DFT results

compound & space group & case & method & result \\
\hline
Be2SiC2 & P-4m2 & - & r2SCAN meta-GGA & total magnetic moment per atom 0.00 μ_B/atom \\
cubic RbKO & F-43m & - & AFQMC on cohesion (with the RPA's size correction) & cohesive energy from auxiliary-field quantum Monte Carlo 2.59 eV atom⁻¹; correlation share of E_coh 60 % \\
hexagonal BaLuO(BO3) & P-6 & - & r2SCAN meta-GGA & density 6.40 g/cm³; E_coh 6.68 eV atom⁻¹ \\
tetragonal EuIrSi3 & I4mm & - & r2SCAN meta-GGA & formation energy -0.77 eV atom⁻¹ \\
tetragonal Sr4O2TeSe & P4mm & - & HSE06 hybrid DFT & calculated VBM–CBM gap 3.05 eV \\
Pd2CuIn & Pmmn & - & r2SCAN meta-GGA & formation energy -0.43 eV atom⁻¹ \\
tetragonal La2Cu2Tl & P4/mbm & - & GGA-PBE & total magnetic moment per atom 0.00 μ_B/atom \\
monoclinic Rb2Cd2O3 & P2_1/c & start: HSE06 & GW (G0W0@HSE06) & calculated VBM–CBM gap 2.74 eV \\
tetragonal UNBr & I4/mmm & - & r2SCAN+rVV10 & area-normalized exfoliation energy 20.1 meV Å⁻² \\
cubic NbRhPb & F-43m & - & r2SCAN meta-GGA & density 10.95 g/cm³; signed distance to the hull of all other phases (positive above) 41 meV atom⁻¹; E_coh 5.14 eV atom⁻¹ \\
trigonal K2AuMoF6 & P-3m1 & - & r2SCAN+U & density 4.26 g/cm³; signed distance to the hull of all other phases (positive above) 339 meV atom⁻¹ \\
monoclinic RbMn2I3Br2 & C2 & - & HSE06 hybrid DFT & calculated E_g^dir 4.66 eV \\
KNaMo2O6 & Fm-3m & - & GGA-PBE & formation energy -2.02 eV atom⁻¹ \\
triclinic BaSrB2O5 & P-1 & - & r2SCAN meta-GGA & total magnetic moment per atom 0.00 μ_B/atom \\
triclinic Li2ZnB2O5 & P1 & - & HSE06 hybrid DFT & total magnetic moment per atom 0.00 μ_B/atom \\
RbCaFe4P4 & P4/mmm & - & r2SCAN meta-GGA & total magnetic moment per atom 0.00 μ_B/atom \\